Computed values

cubic Ti₆IrZn (Pm3̄, No. 200) | r2SCAN meta-GGA | formation energy: -0.4 eV/atom